SevenNet-l3i5 (machine-learned potential) gives CdZnSe$_{2}$ [R3m] (+1.5% biaxial strain parallel to (0001)) an energy relative to the unstrained structure of 3.119 meV per atom and an average in-plane normal stress (+ tensile, − compressive) of 1.236 GPa.

DFT (PBEsol) gives ScGaMgO$_{4}$ [R3m] a V/N of 11 Å^3/atom.

DFT (PBE) gives CsTlBr$_{3}$ [Pm$\bar{3}$m] (+1.5% [110] uniaxial strain) a DOS within ~0.2 eV of E$_{F}$ of 0.244 states/eV per atom, an energy relative to the unstrained structure of 0.401 meV per atom and a σ (uniaxial, tension positive) of 0.235 GPa.

DFT (PBE) predicts that HfSiO$_{4}$ (hafnium(IV) silicate) [Cmmm] has a computed lowest direct bandgap of 1.834 eV.